{"compound": "ordered GeS0.25Se0.75", "system": "Ga_Ge (site 3 of 4) in a sheet, 1 in every 16 substituted", "method": "DFT-HSE06", "theoretical width of the largest electronic gap close to EF [eV]": 0.574, "largest local magnetic moment (spin contribution) [μ_B]": 0.240}